Relaxed structures from a DFT study of Mg on Sc's site next to interstitial H in Sc2O3 (Ia-3)

They can include metastable forms, forms that only their symmetry keeps from distorting, and reference structures, such as a clean host or a free molecule. Many lattices were held, and may come from another functional. Learned potentials proposed many of the starting structures, and made any amorphous part.

A supercell with the defect (1 H, 1 Mg, 48 O and 31 Sc atoms), relaxed in r2SCAN:
81
Lattice="0 9.8337 0 0 0 -9.8337 -9.8337 0 0" pbc="T T T"
Sc -2.395 2.128 -9.775
Sc -4.931 9.766 -9.775
O -6.297 1.277 -8.902
O -3.523 3.626 -8.902
O -8.441 6.205 -8.891
O -1.392 8.544 -8.89
O -0.92 1.389 -8.534
O -8.894 3.525 -8.546
O -1.289 5.858 -8.451
O -3.974 6.315 -8.547
O -5.865 8.424 -8.536
O -3.614 0.937 -8.443
O -6.206 3.973 -8.449
O -8.546 8.892 -8.448
Sc -4.916 2.457 -7.724
Sc -9.833 7.371 -7.725
Sc -7.725 4.911 -7.372
Sc -2.809 4.921 -7.375
Sc -7.031 9.831 -7.363
Sc -2.102 9.829 -7.359
Sc -9.827 2.465 -7.007
Sc -4.915 7.366 -7.007
O -8.543 0.933 -6.303
O -1.291 3.982 -6.307
O -6.207 5.858 -6.312
O -3.625 8.892 -6.309
O -5.858 1.391 -6.218
O -3.976 3.523 -6.218
O -8.893 6.307 -6.205
O -0.937 8.439 -6.201
O -1.386 1.29 -5.853
O -8.45 3.625 -5.86
O -3.52 6.208 -5.863
O -6.31 8.542 -5.857
Sc -9.83 0.003 -4.916
Sc -4.927 0.015 -4.906
Sc -7.367 2.102 -4.905
Sc -2.469 2.818 -4.903
Sc -9.83 4.914 -4.914
Sc -4.909 4.906 -4.911
Sc -7.372 7.017 -4.914
Sc -2.461 7.723 -4.922
O -3.525 1.288 -3.971
O -6.318 3.64 -4.013
O -1.382 6.212 -3.979
O -8.449 8.539 -3.978
O -6.23 0.916 -3.554
O -8.908 1.389 -3.62
O -0.93 3.528 -3.62
O -3.606 4.011 -3.557
O -5.85 6.312 -3.626
O -3.975 8.439 -3.63
O -8.531 5.846 -3.518
O -1.302 8.905 -3.517
Mg -4.944 2.492 -3.001
Sc -9.827 7.366 -2.813
Sc -7.713 0.012 -2.47
Sc -2.807 0.008 -2.514
Sc -6.996 4.881 -2.479
Sc -2.119 4.911 -2.472
Sc -0.003 2.461 -2.103
Sc -4.919 7.377 -2.112
O -1.346 0.954 -1.377
O -8.52 3.968 -1.394
O -3.624 5.88 -1.389
O -6.205 8.887 -1.374
O -5.793 3.453 -1.284
O -0.936 6.312 -1.291
O -8.897 8.438 -1.29
O -4.092 1.535 -1.228
H -4.747 2.268 -0.995
O -8.461 1.285 -0.936
O -1.376 3.633 -0.928
O -6.308 6.186 -0.944
O -3.522 8.596 -0.948
Sc -7.375 2.803 -0.005
Sc -9.822 4.924 -0.007
Sc -4.916 4.923 -0.007
Sc -2.452 7.031 -0.006
Sc -7.387 7.715 -0.01
Sc -0.002 9.819 -0.006

A supercell with the defect (1 H, 1 Mg, 48 O and 31 Sc atoms), relaxed in HSE06:
81
Lattice="0 9.8337 0 0 0 -9.8337 -9.8337 0 0" pbc="T T T"
Sc -2.397 2.13 -9.775
Sc -4.933 9.767 -9.775
O -6.298 1.276 -8.898
O -3.524 3.626 -8.897
O -8.443 6.206 -8.888
O -1.39 8.544 -8.886
O -0.924 1.388 -8.534
O -8.892 3.527 -8.546
O -1.289 5.861 -8.452
O -3.971 6.313 -8.547
O -5.867 8.426 -8.535
O -8.546 8.889 -8.45
O -3.614 0.939 -8.443
O -6.206 3.969 -8.449
Sc -4.916 2.457 -7.722
Sc -9.832 7.371 -7.723
Sc -7.724 4.912 -7.372
Sc -2.807 4.921 -7.374
Sc -7.033 9.83 -7.363
Sc -2.103 9.829 -7.359
Sc -9.827 2.465 -7.008
Sc -4.915 7.366 -7.009
O -8.543 0.936 -6.301
O -1.291 3.979 -6.304
O -6.207 5.862 -6.311
O -3.624 8.889 -6.308
O -5.859 1.388 -6.218
O -3.973 3.525 -6.22
O -8.891 6.304 -6.206
O -0.939 8.441 -6.201
O -1.383 1.291 -5.856
O -8.452 3.624 -5.864
O -3.521 6.209 -5.868
O -6.309 8.541 -5.861
Sc -9.83 0.003 -4.916
Sc -4.927 0.014 -4.907
Sc -7.368 2.102 -4.906
Sc -2.468 2.818 -4.903
Sc -9.829 4.914 -4.914
Sc -4.909 4.908 -4.913
Sc -7.372 7.018 -4.914
Sc -2.46 7.721 -4.923
O -3.521 1.285 -3.967
O -6.321 3.644 -4.015
O -1.379 6.213 -3.976
O -8.45 8.538 -3.974
O -6.233 0.913 -3.561
O -8.907 1.386 -3.619
O -0.932 3.531 -3.619
O -3.602 4.016 -3.565
O -5.852 6.31 -3.626
O -3.971 8.44 -3.631
O -8.53 5.849 -3.521
O -1.301 8.9 -3.519
Mg -4.946 2.494 -3.008
Sc -9.826 7.366 -2.812
Sc -7.714 0.011 -2.47
Sc -2.802 0.002 -2.516
Sc -6.996 4.882 -2.479
Sc -2.119 4.913 -2.472
Sc -0.003 2.462 -2.104
Sc -4.919 7.377 -2.113
O -1.35 0.958 -1.375
O -8.519 3.965 -1.392
O -3.623 5.885 -1.386
O -6.206 8.883 -1.371
O -5.795 3.455 -1.279
O -0.938 6.31 -1.29
O -8.895 8.44 -1.29
O -4.096 1.535 -1.218
H -4.749 2.267 -1
O -3.524 8.597 -0.952
O -8.465 1.285 -0.938
O -1.373 3.633 -0.93
O -6.306 6.186 -0.947
Sc -7.375 2.801 -0.004
Sc -9.822 4.924 -0.006
Sc -4.915 4.922 -0.005
Sc -2.452 7.031 -0.004
Sc -7.388 7.714 -0.009
Sc -0.002 9.82 -0.005

A supercell with the defect (1 H, 1 Mg, 48 O and 31 Sc atoms), relaxed in PBEsol:
81
Lattice="0 9.8337 0 0 0 -9.8337 -9.8337 0 0" pbc="T T T"
Sc -2.398 2.123 -9.775
Sc -4.93 9.769 -9.776
O -6.297 1.277 -8.899
O -3.525 3.626 -8.898
O -8.444 6.206 -8.889
O -1.39 8.544 -8.887
O -0.921 1.386 -8.534
O -8.893 3.528 -8.546
O -1.289 5.859 -8.453
O -3.972 6.312 -8.547
O -5.866 8.427 -8.535
O -8.545 8.89 -8.452
O -3.613 0.938 -8.441
O -6.207 3.97 -8.448
Sc -4.915 2.456 -7.729
Sc -9.832 7.371 -7.73
Sc -7.731 4.912 -7.371
Sc -2.814 4.921 -7.375
Sc -7.026 9.83 -7.364
Sc -2.097 9.829 -7.359
Sc -9.827 2.465 -7.003
Sc -4.915 7.367 -7.004
O -8.542 0.934 -6.3
O -1.292 3.981 -6.303
O -6.208 5.861 -6.31
O -3.624 8.888 -6.308
O -5.859 1.387 -6.218
O -3.974 3.526 -6.219
O -8.892 6.303 -6.205
O -0.938 8.441 -6.201
O -1.382 1.291 -5.856
O -8.453 3.623 -5.864
O -3.522 6.209 -5.867
O -6.308 8.54 -5.861
Sc -9.831 0.003 -4.916
Sc -4.927 0.012 -4.908
Sc -7.369 2.094 -4.907
Sc -2.466 2.825 -4.905
Sc -9.828 4.914 -4.914
Sc -4.909 4.908 -4.914
Sc -7.371 7.012 -4.915
Sc -2.461 7.727 -4.923
O -3.52 1.284 -3.974
O -6.322 3.643 -4.016
O -1.377 6.214 -3.978
O -8.453 8.537 -3.977
O -6.237 0.905 -3.564
O -8.909 1.384 -3.619
O -0.928 3.532 -3.619
O -3.597 4.022 -3.567
O -5.852 6.309 -3.625
O -3.973 8.44 -3.631
O -8.529 5.847 -3.521
O -1.303 8.902 -3.52
Mg -4.941 2.488 -3.01
Sc -9.826 7.366 -2.819
Sc -7.722 0.01 -2.471
Sc -2.808 0.005 -2.515
Sc -6.993 4.882 -2.481
Sc -2.111 4.913 -2.473
Sc -0.003 2.461 -2.096
Sc -4.918 7.377 -2.106
O -1.347 0.957 -1.374
O -8.517 3.965 -1.391
O -3.623 5.884 -1.384
O -6.206 8.882 -1.37
O -5.788 3.448 -1.273
O -0.937 6.31 -1.291
O -8.897 8.44 -1.291
O -4.095 1.539 -1.216
H -4.769 2.296 -0.993
O -3.523 8.597 -0.952
O -8.464 1.284 -0.937
O -1.373 3.632 -0.929
O -6.306 6.183 -0.947
Sc -7.377 2.806 0.001
Sc -9.822 4.924 -0.007
Sc -4.915 4.926 -0.002
Sc -2.451 7.026 -0.005
Sc -7.387 7.72 -0.01
Sc -0.003 9.819 -0.006

A supercell with the defect (1 H, 1 Mg, 48 O and 31 Sc atoms), relaxed in RPBE:
81
Lattice="0 9.8337 0 0 0 -9.8337 -9.8337 0 0" pbc="T T T"
Sc -2.397 2.127 -9.775
Sc -4.928 9.766 -9.775
O -6.307 1.272 -8.905
O -3.515 3.631 -8.904
O -8.432 6.201 -8.893
O -1.401 8.548 -8.891
O -8.898 3.517 -8.55
O -3.978 6.323 -8.552
O -0.916 1.395 -8.537
O -5.862 8.415 -8.539
O -3.617 0.934 -8.435
O -6.202 3.975 -8.441
O -1.285 5.855 -8.443
O -8.55 8.895 -8.441
Sc -4.916 2.457 -7.725
Sc -9.832 7.37 -7.725
Sc -7.725 4.911 -7.372
Sc -2.809 4.921 -7.376
Sc -7.031 9.83 -7.364
Sc -2.101 9.829 -7.358
Sc -9.827 2.466 -7.007
Sc -4.915 7.366 -7.007
O -8.547 0.93 -6.311
O -1.288 3.986 -6.314
O -6.202 5.854 -6.32
O -3.629 8.895 -6.318
O -5.854 1.398 -6.213
O -3.979 3.515 -6.214
O -8.897 6.314 -6.201
O -0.932 8.431 -6.196
O -8.442 3.627 -5.858
O -3.511 6.204 -5.861
O -6.319 8.545 -5.855
O -1.394 1.287 -5.849
Sc -9.829 0.003 -4.916
Sc -4.927 0.014 -4.906
Sc -7.367 2.1 -4.905
Sc -2.468 2.819 -4.903
Sc -9.83 4.914 -4.914
Sc -4.908 4.906 -4.911
Sc -7.372 7.016 -4.914
Sc -2.46 7.723 -4.922
O -3.516 1.284 -3.975
O -6.327 3.645 -4.019
O -1.39 6.208 -3.982
O -8.439 8.542 -3.98
O -8.911 1.396 -3.624
O -0.927 3.52 -3.624
O -5.846 6.319 -3.63
O -3.978 8.431 -3.635
O -6.224 0.914 -3.542
O -3.611 4.014 -3.546
O -8.534 5.843 -3.51
O -1.296 8.906 -3.508
Mg -4.943 2.489 -3.002
Sc -9.826 7.365 -2.814
Sc -7.713 0.012 -2.47
Sc -2.804 0.007 -2.515
Sc -6.996 4.881 -2.48
Sc -2.119 4.91 -2.472
Sc -0.003 2.461 -2.101
Sc -4.919 7.378 -2.112
O -1.343 0.953 -1.384
O -8.524 3.97 -1.403
O -3.628 5.88 -1.396
O -6.201 8.889 -1.381
O -5.791 3.445 -1.282
O -0.932 6.32 -1.286
O -8.901 8.43 -1.287
O -4.094 1.543 -1.226
H -4.758 2.284 -0.994
O -8.454 1.28 -0.933
O -1.385 3.637 -0.926
O -6.318 6.181 -0.943
O -3.511 8.602 -0.947
Sc -7.376 2.802 -0.004
Sc -9.822 4.924 -0.007
Sc -4.917 4.925 -0.007
Sc -2.452 7.031 -0.006
Sc -7.387 7.715 -0.011
Sc -0.003 9.819 -0.007
